Crystal & Space group & System & Theory & d_NN(Al–Se) at q = +1 [angstrom] & off-centre displacement of the Al atom at charge +1 [angstrom] & d_NN(Al–Se) at q = -1 [angstrom] & off-centre displacement of the Al atom at charge -1 [angstrom] \\
\hline
cristobalite-like GeSe2 & #122 & Al-for-Ge substitution (Al_Ge) & HSE06 & 2.29 & 0.75 & 2.38 & 0.01 \\